Computed values

## monoclinic Li3WO4(OH) (Cc, no. 9), (010) surface
r2SCAN results
surface energy per unit area: 0.8 J m-2

## Li2HfTeO6 (R3), (0001) surface
r²SCAN+rVV10 results
surface energy per unit area: 0.4 J m-2

## AgHg2GaTe4 (I-42m), (001) surface
r²SCAN+rVV10 results
surface energy per unit area: 0.2 J m-2

## monoclinic Hf8C2N3 (101) surface (C2/m, no. 12)
r2SCAN results
surface energy per unit area: 2.3 J m-2